{"formula": "cubic sodium hexafluorophosphate", "sg": "Fm3̄m, no. 225", "case": "p-type conduction", "xc": "r²SCAN with spin–orbit coupling", "remark": "The holes are so heavy that they may hop rather than move in bands, which the calculation assumes", "S (600 K, doping 1e+18 cm⁻³) [μV/K]": 902, "S (600 K, doping 1e+19 cm⁻³) [μV/K]": 704, "S (600 K, doping 1e+20 cm⁻³) [μV/K]": 505, "S (600 K, doping 1e+21 cm⁻³) [μV/K]": 306}
{"formula": "rhombohedral CsHoS₂", "sg": "R3̄m, no. 166", "case": "p-type conduction", "xc": "HSE06 hybrid DFT", "S (600 K, doping 1e+18 cm⁻³) [μV/K]": 674, "S (600 K, doping 1e+19 cm⁻³) [μV/K]": 477, "S (600 K, doping 1e+20 cm⁻³) [μV/K]": 284, "S (600 K, doping 1e+21 cm⁻³) [μV/K]": 130}
{"formula": "triclinic La₂Ti₃O₉", "sg": "P1̄, no. 2", "case": "p-type conduction", "xc": "HSE06 with spin–orbit coupling", "S (600 K, doping 1e+18 cm⁻³) [μV/K]": 751, "S (600 K, doping 1e+19 cm⁻³) [μV/K]": 552, "S (600 K, doping 1e+20 cm⁻³) [μV/K]": 354, "S (600 K, doping 1e+21 cm⁻³) [μV/K]": 160}
{"formula": "cubic Nd₃InC", "sg": "Pm3̄m, no. 221", "case": "n-type conduction", "xc": "r²SCAN with spin–orbit coupling", "remark": "The undoped crystal's own electrons and holes change the coefficient by 10 μV/K or more up to 10²¹ per cm³ at 300 K, up to 10²¹ at 600 K and up to 10²¹ at 900 K, and the second set's often at heavier doping and lower temperature too. Those values, of which some even have their sign reversed, hang on the overlap, and on giving electrons and holes the same relaxation time. r2SCAN can close a real gap. In the DFT code and without spin-orbit coupling, HSE06 gives these bands no gap", "S (600 K, doping 1e+18 cm⁻³) [μV/K]": 25, "S (600 K, doping 1e+19 cm⁻³) [μV/K]": 24, "S (600 K, doping 1e+20 cm⁻³) [μV/K]": 18, "S (600 K, doping 1e+21 cm⁻³) [μV/K]": -37}
{"formula": "trigonal MgTiTeO₆", "sg": "P3̄1c, no. 163", "case": "n-type conduction", "xc": "r²SCAN with spin–orbit coupling", "S (600 K, doping 1e+18 cm⁻³) [μV/K]": -642, "S (600 K, doping 1e+19 cm⁻³) [μV/K]": -444, "S (600 K, doping 1e+20 cm⁻³) [μV/K]": -254, "S (600 K, doping 1e+21 cm⁻³) [μV/K]": -108}
{"formula": "hexagonal barium diiodide", "sg": "P6̄2m, no. 189", "case": "n-type conduction", "xc": "HSE06 with spin–orbit coupling", "S (600 K, doping 1e+18 cm⁻³) [μV/K]": -500, "S (600 K, doping 1e+19 cm⁻³) [μV/K]": -304, "S (600 K, doping 1e+20 cm⁻³) [μV/K]": -129}
{"formula": "Ca3Al3TaSi2O14", "sg": "P321", "case": "holes", "xc": "HSE06 with spin–orbit coupling", "S (600 K, doping 1e+18 cm⁻³) [μV/K]": 807, "S (600 K, doping 1e+19 cm⁻³) [μV/K]": 608, "S (600 K, doping 1e+20 cm⁻³) [μV/K]": 410, "S (600 K, doping 1e+21 cm⁻³) [μV/K]": 212}
{"formula": "alpha-ZnP2", "sg": "P43212", "case": "electrons", "xc": "r²SCAN with spin–orbit coupling", "S (600 K, doping 1e+18 cm⁻³) [μV/K]": -610, "S (600 K, doping 1e+19 cm⁻³) [μV/K]": -412, "S (600 K, doping 1e+20 cm⁻³) [μV/K]": -219, "S (600 K, doping 1e+21 cm⁻³) [μV/K]": -80}
{"formula": "monoclinic BaCu₂F₈", "sg": "C2, no. 5", "case": "n-type conduction", "xc": "r²SCAN with spin–orbit coupling", "remark": "The undoped crystal's own electrons and holes change the coefficient by 10 μV/K or more up to 10¹⁹ per cm³ at 900 K, and the second set's often at heavier doping and lower temperature too. Those values hang on the gap, and on giving electrons and holes the same relaxation time. r2SCAN usually makes a gap too narrow. HSE06 gives these bands a gap of 3.42 eV; The electrons are so heavy that they may hop rather than move in bands, which the calculation assumes", "S (600 K, doping 1e+18 cm⁻³) [μV/K]": -835, "S (600 K, doping 1e+19 cm⁻³) [μV/K]": -637, "S (600 K, doping 1e+20 cm⁻³) [μV/K]": -438, "S (600 K, doping 1e+21 cm⁻³) [μV/K]": -238}
{"formula": "tetragonal AgIn₂PSe₂", "sg": "I4̄m2, no. 119", "case": "n-type conduction", "xc": "r²SCAN with spin–orbit coupling", "remark": "The undoped crystal's own electrons and holes change the coefficient by 10 μV/K or more up to 10¹⁸ per cm³ at 600 K and up to 10¹⁸ at 900 K, and the second set's often at heavier doping and lower temperature too. Those values hang on the gap, and on giving electrons and holes the same relaxation time. r2SCAN usually makes a gap too narrow. HSE06 gives these bands a gap of 0.81 eV", "S (600 K, doping 1e+18 cm⁻³) [μV/K]": -225, "S (600 K, doping 1e+19 cm⁻³) [μV/K]": -105}
{"formula": "hexagonal Cu₃Ta₇O₁₉", "sg": "P6₃/m, no. 176", "case": "n-type conduction", "xc": "r²SCAN with spin–orbit coupling", "S (600 K, doping 1e+18 cm⁻³) [μV/K]": -649, "S (600 K, doping 1e+19 cm⁻³) [μV/K]": -451, "S (600 K, doping 1e+20 cm⁻³) [μV/K]": -255, "S (600 K, doping 1e+21 cm⁻³) [μV/K]": -68}
{"formula": "monoclinic beryllium diphosphide", "sg": "P2₁/c, no. 14", "case": "p-type conduction", "xc": "HSE06 with spin–orbit coupling", "S (600 K, doping 1e+18 cm⁻³) [μV/K]": 594, "S (600 K, doping 1e+19 cm⁻³) [μV/K]": 396, "S (600 K, doping 1e+20 cm⁻³) [μV/K]": 203, "S (600 K, doping 1e+21 cm⁻³) [μV/K]": 59}
{"formula": "tetragonal ordered Mg₀.₂Cd₀.₈O", "sg": "I4̄, no. 82", "case": "p-type conduction", "xc": "r²SCAN with spin–orbit coupling", "remark": "The undoped crystal's own electrons and holes change the coefficient by 10 μV/K or more up to 10¹⁸ per cm³ at 600 K and up to 10¹⁹ at 900 K, and the second set's often at heavier doping and lower temperature too. Those values, of which some even have their sign reversed, hang on the gap, and on giving electrons and holes the same relaxation time. r2SCAN usually makes a gap too narrow. HSE06 gives these bands a gap of 1.62 eV", "S (600 K, doping 1e+18 cm⁻³) [μV/K]": 624, "S (600 K, doping 1e+19 cm⁻³) [μV/K]": 593, "S (600 K, doping 1e+20 cm⁻³) [μV/K]": 398, "S (600 K, doping 1e+21 cm⁻³) [μV/K]": 207}
{"formula": "triclinic Bi₃O₅", "sg": "P1̄, no. 2", "case": "n-type conduction", "xc": "r²SCAN with spin–orbit coupling", "S (600 K, doping 1e+18 cm⁻³) [μV/K]": -727, "S (600 K, doping 1e+19 cm⁻³) [μV/K]": -528, "S (600 K, doping 1e+20 cm⁻³) [μV/K]": -331, "S (600 K, doping 1e+21 cm⁻³) [μV/K]": -136}
{"formula": "orthorhombic ordered CdTe₀.₂₅Se₀.₇₅", "sg": "Pmm2, no. 25", "case": "n-type conduction", "xc": "r²SCAN with spin–orbit coupling", "S (600 K, doping 1e+18 cm⁻³) [μV/K]": -287, "S (600 K, doping 1e+19 cm⁻³) [μV/K]": -122}
{"formula": "rhombohedral LaYO₂", "sg": "R3̄m, no. 166", "case": "p-type conduction", "xc": "r²SCAN with spin–orbit coupling", "remark": "The undoped crystal's own electrons and holes change the coefficient by 10 μV/K or more up to 10²⁰ per cm³ at 300 K, up to 10²¹ at 600 K and up to 10²¹ at 900 K, and the second set's often at heavier doping and lower temperature too. Those values, of which some even have their sign reversed, hang on the overlap, and on giving electrons and holes the same relaxation time. r2SCAN can close a real gap. HSE06 gives these bands no gap", "S (600 K, doping 1e+18 cm⁻³) [μV/K]": -18, "S (600 K, doping 1e+19 cm⁻³) [μV/K]": -17, "S (600 K, doping 1e+20 cm⁻³) [μV/K]": -7, "S (600 K, doping 1e+21 cm⁻³) [μV/K]": 49}
{"formula": "Bi2Te2Se", "sg": "P21/m", "case": "electrons", "xc": "r²SCAN with spin–orbit coupling", "remark": "The undoped crystal's own electrons and holes change the coefficient by 10 μV/K or more up to 10¹⁹ per cm³ at 300 K, up to 10²⁰ at 600 K and up to 10²⁰ at 900 K, and the second set's often at heavier doping and lower temperature too. Those values hang on the gap, and on giving electrons and holes the same relaxation time. r2SCAN usually makes a gap too narrow. HSE06 gives these bands a gap of 0.17 eV", "S (600 K, doping 1e+18 cm⁻³) [μV/K]": -137, "S (600 K, doping 1e+19 cm⁻³) [μV/K]": -154, "S (600 K, doping 1e+20 cm⁻³) [μV/K]": -185, "S (600 K, doping 1e+21 cm⁻³) [μV/K]": -52}
{"formula": "monoclinic Pb₂CdUO₆", "sg": "P2₁/c, no. 14", "case": "n-type conduction", "xc": "r²SCAN with spin–orbit coupling", "remark": "The undoped crystal's own electrons and holes change the coefficient by 10 μV/K or more up to 10¹⁸ per cm³ at 900 K, and the second set's often at heavier doping and lower temperature too. Those values hang on the gap, and on giving electrons and holes the same relaxation time. r2SCAN usually makes a gap too narrow. HSE06 gives these bands a gap of 2.98 eV; The electrons are so heavy that they may hop rather than move in bands, which the calculation assumes", "S (600 K, doping 1e+18 cm⁻³) [μV/K]": -820, "S (600 K, doping 1e+19 cm⁻³) [μV/K]": -621, "S (600 K, doping 1e+20 cm⁻³) [μV/K]": -423, "S (600 K, doping 1e+21 cm⁻³) [μV/K]": -220}
{"formula": "SmOBr", "sg": "P4/nmm", "case": "electrons", "xc": "r²SCAN with spin–orbit coupling", "S (600 K, doping 1e+18 cm⁻³) [μV/K]": -670, "S (600 K, doping 1e+19 cm⁻³) [μV/K]": -474, "S (600 K, doping 1e+20 cm⁻³) [μV/K]": -295, "S (600 K, doping 1e+21 cm⁻³) [μV/K]": -157}
{"formula": "K3Na(SO4)2", "sg": "P-3m1", "case": "holes", "xc": "HSE06 with spin–orbit coupling", "remark": "The holes are so heavy that they may hop rather than move in bands, which the calculation assumes", "S (600 K, doping 1e+18 cm⁻³) [μV/K]": 858, "S (600 K, doping 1e+19 cm⁻³) [μV/K]": 660, "S (600 K, doping 1e+20 cm⁻³) [μV/K]": 461, "S (600 K, doping 1e+21 cm⁻³) [μV/K]": 262}
{"formula": "trigonal cadmium hexacyanoosmate(II)", "sg": "P3̄1m, no. 162", "case": "p-type conduction", "xc": "HSE06 with spin–orbit coupling", "S (600 K, doping 1e+18 cm⁻³) [μV/K]": 649, "S (600 K, doping 1e+19 cm⁻³) [μV/K]": 451, "S (600 K, doping 1e+20 cm⁻³) [μV/K]": 261, "S (600 K, doping 1e+21 cm⁻³) [μV/K]": 109}
{"formula": "orthorhombic Na₂NiO₂", "sg": "Cmc2₁, no. 36", "case": "n-type conduction", "xc": "r²SCAN+U with spin–orbit coupling", "S (600 K, doping 1e+18 cm⁻³) [μV/K]": -838, "S (600 K, doping 1e+19 cm⁻³) [μV/K]": -640, "S (600 K, doping 1e+20 cm⁻³) [μV/K]": -441, "S (600 K, doping 1e+21 cm⁻³) [μV/K]": -243}
{"formula": "luzonite-type In₀.₂₅Ga₀.₇₅N", "case": "n-type conduction", "xc": "HSE06 with spin–orbit coupling", "S (600 K, doping 1e+18 cm⁻³) [μV/K]": -352, "S (600 K, doping 1e+19 cm⁻³) [μV/K]": -169, "S (600 K, doping 1e+20 cm⁻³) [μV/K]": -52}
{"formula": "orthorhombic copper zinc tin sulphide", "sg": "Pmn2₁, no. 31", "case": "n-type conduction", "xc": "HSE06 with spin–orbit coupling", "S (600 K, doping 1e+18 cm⁻³) [μV/K]": -375, "S (600 K, doping 1e+19 cm⁻³) [μV/K]": -190, "S (600 K, doping 1e+20 cm⁻³) [μV/K]": -66}